DFT results

We ran PBE+D3 on ordered Ba0.5Sr1.5OI2 in Cm and found that its average electron effective mass is 0.32 m_0.
When the neutral point defect V_Sr in rock-salt strontium oxide in Fm-3m (supercell size: 32 atoms) is calculated with r²SCAN, the total magnetic moment per cell is 1.999 Bohr magnetons and the maximum local spin moment is 0.256 Bohr magnetons.
When a neutral Si vacancy (site 2 of 5) in Ti8Si7Ge in P2/m (32-atom cell, from the pure elements) is calculated with LDA (remark: doubtful: it includes the strain energy of another functional's geometry), the E_f is 2.18 eV.
We ran r²SCAN+rVV10 on MgCd2ZnO4 in Amm2 and found that its bulk modulus K is 114 GPa.